Computed values

formula; space group; case; method; remark; result
TaNb3N4; Pmm2; -2% biaxial strain in the (001) plane; DFT (PBE); -; "density of states within about 0.2 eV of the Fermi level 0.198 states/eV per atom; mean in-plane stress, positive in tension -13.98 GPa"
hcp elemental cadmium; P6_3/mmc; under an applied pressure of 2 GPa; DFT-LDA; -; lowest optical phonon at the zone centre (negative if imaginary) 44.58 cm⁻¹
Cd2Zn2S3Se; R3m; +1.5% uniaxial strain along [0001]; Stillinger-Weber (force field); -; "energy relative to the unstrained cell 1.590 meV/atom; uniaxial stress, positive in tension 1.461 GPa"
Sc2AlIn3N6; P2/m; -; r2SCAN meta-GGA; -; "lattice constant a 5.546 Å; lattice constant b 3.199 Å; lattice constant c 7.830 Å; density 6.521 g/cm³; mean distance to the nearest neighbour 2.207 Å; β of the conventional cell 90.18 °"
NaPb; P4/mmm; -; DFT (PBE); -; "density of states within about 0.2 eV of the Fermi level 0.493 states/eV per atom; mean Fermi velocity 10.08 10⁵ m/s; shear modulus (Hill average) 11.60 GPa; Young's modulus (Hill average) 29.57 GPa; elastic constant C11 44.82 GPa; elastic constant C12 9.36 GPa"
ordered SnSe1.5Te0.5; P-3m1; -; PBE+D3(BJ); -; density of states within about 0.4 eV of the Fermi level 0.265 states/eV per atom
Ge2HfSnO6; P4/mmm; -; DFT-LDA; -; calculated band gap 1.4 eV
Fe5CoSe6; P-3m1; +1.5% uniaxial strain along [11-20]; r2SCAN meta-GGA; doubtful: the cells may be in different spin or electronic states, so their differences needn't come from the stated change; magnetic moment 1.3 μB/atom
AgCu2Al; F-43m; under an applied pressure of 6 GPa; r2SCAN meta-GGA; -; volume 13 Å³/atom
NaScMn2O6; I-42m; -; r2SCAN meta-GGA; not the ground state; magnetic moment 0.6 μB/atom
arsenious sulfide; -; free-standing 2D crystal; DFT (PBEsol); -; "lattice constant a 4.120 Å; lattice constant b 11.39 Å; mean distance to the nearest neighbour 2.269 Å; height between the outermost atoms 2.683 Å; shortest distance from S to its first shell of neighbours 2.259 Å; longest distance from S to its first shell of neighbours 2.310 Å"
GaB3N4; C2/m; -; r2SCAN+D3(BJ); -; "lattice constant a 27.28 Å; lattice constant b 2.616 Å; lattice constant c 4.476 Å; density 3.298 g/cm³; mean distance to the nearest neighbour 1.507 Å; β of the conventional cell 94.22 °"